When YScInN3 [I4mm] (-1% biaxial strain in the (100) plane) is calculated with DFT-PBEsol, the energy relative to the unstrained cell is 3.059 meV/atom and the mean in-plane stress, positive in tension is -3.872 GPa.